First-principles data

ωB97M-V/SMD//B3LYP-D4 with no outer waters run on aqueous [MoF5(OH)]⁻, octahedral, doublet finished: partial charge on Mo from IAO population analysis = 2.09 e, mean partial charge per fluorine ligand in the intrinsic atomic orbital basis = -0.58 e, partial charge on the hydroxide ligand from intrinsic atomic orbital analysis = -0.18 e, most positive H atomic charge (IAO) = 0.459 e, integrated spin density on Mo = 0.88
ωB97M-V/SMD//B3LYP-D4 with no outer waters run on aqueous [MoO(H2O)5]²⁺, distorted octahedral, singlet finished: partial charge on Mo from IAO population analysis = 1.48 e, IAO charge per coordinated H2O (avg.) = 0.21 e, partial charge of the oxo oxygen in the intrinsic atomic orbital basis = -0.52 e, most positive H atomic charge (IAO) = 0.449 e
ωB97M-V/SMD//B3LYP-D4 with no outer waters run on aqueous-phase [Mo(OH)₃(H₂O)₃], octahedral, quartet finished: partial charge on Mo from IAO population analysis = 1.42 e, IAO charge per coordinated H2O (avg.) = 0.15 e, IAO charge per coordinated OH group (avg.) = -0.62 e, most positive H atomic charge (IAO) = 0.435 e, integrated spin density on Mo = 2.79
ωB97M-V/SMD//B3LYP-D4 with no outer waters run on aqueous [MoO2(C6H5O2)(OH)(H2O)], distorted octahedral, singlet, ligand bound by 1 phenolic O and 1 phenolic OH, protonated at coordinated phenolic O; ligand, in any protonation state: catecholate finished: partial charge on Mo from IAO population analysis = 1.87 e, intrinsic atomic orbital charge on the catecholate ligand = -0.37 e, IAO atomic charge averaged over the oxo O atoms = -0.61 e, partial charge on the hydroxide ligand from intrinsic atomic orbital analysis = -0.40 e, net charge of the inner-sphere water molecule in the intrinsic atomic orbital basis = 0.12 e, most positive H atomic charge (IAO) = 0.445 e
ωB97M-V/SMD//B3LYP-D4 with no outer waters run on aqueous-phase [MoO₃(C₂H₄NO₂)(H₂O)]−, distorted octahedral, singlet, ligand bound by 1 amine N and 1 carboxyl O; ligand, in any protonation state: glycinate finished: partial charge on Mo from IAO population analysis = 1.78 e, intrinsic atomic orbital charge on the glycinate ligand = -0.54 e, IAO atomic charge averaged over the oxo O atoms = -0.78 e, net charge of the inner-sphere water molecule in the intrinsic atomic orbital basis = 0.10 e, most positive H atomic charge (IAO) = 0.425 e
ωB97M-V/SMD//B3LYP-D4 with no outer waters run on aqueous-phase [MoO₂(C₂HO₄)₂(H₂O)₂], distorted octahedral, singlet, ligand bound by 2 carboxyl O, protonated at carboxyl O ×2; ligand, in any protonation state: oxalate finished: partial charge on Mo from IAO population analysis = 1.88 e, mean intrinsic atomic orbital charge per oxalate ligand = -0.55 e, IAO charge per coordinated H2O (avg.) = 0.12 e, IAO atomic charge averaged over the oxo O atoms = -0.51 e, most positive H atomic charge (IAO) = 0.443 e
ωB97M-V/SMD//B3LYP-D4 with no outer waters run on aqueous [MoF3(OH)(H2O)2]⁻, octahedral, quartet finished: partial charge on Mo from IAO population analysis = 1.50 e, mean partial charge per fluorine ligand in the intrinsic atomic orbital basis = -0.72 e, IAO charge per coordinated H2O (avg.) = 0.15 e, partial charge on the hydroxide ligand from intrinsic atomic orbital analysis = -0.64 e, most positive H atomic charge (IAO) = 0.435 e, integrated spin density on Mo = 2.77
ωB97M-V/SMD//B3LYP-D4 with no outer waters run on [Mo(H₂O)₆]³⁺ in aqueous solution, octahedral, quartet finished: partial charge on Mo from IAO population analysis = 1.62 e, IAO charge per coordinated H2O (avg.) = 0.23 e, most positive H atomic charge (IAO) = 0.454 e, integrated spin density on Mo = 2.89
ωB97M-V/SMD//B3LYP-D4 with no outer waters run on aqueous [MoOF4(OH)]⁻, octahedral, singlet finished: partial charge on Mo from IAO population analysis = 2.12 e, mean partial charge per fluorine ligand in the intrinsic atomic orbital basis = -0.58 e, partial charge on the hydroxide ligand from intrinsic atomic orbital analysis = -0.30 e, partial charge of the oxo oxygen in the intrinsic atomic orbital basis = -0.49 e, most positive H atomic charge (IAO) = 0.425 e
ωB97M-V/SMD//B3LYP-D4 with no outer waters run on aqueous [MoO3(C2H4NO2)]⁻, distorted trigonal bipyramidal, singlet, ligand bound by 1 O on N and 1 carbonyl O, protonated at amide N; ligand, in any protonation state: acetohydroxamate finished: partial charge on Mo from IAO population analysis = 1.82 e, intrinsic atomic orbital charge on the acetohydroxamate ligand = -0.43 e, IAO atomic charge averaged over the oxo O atoms = -0.80 e, most positive H atomic charge (IAO) = 0.364 e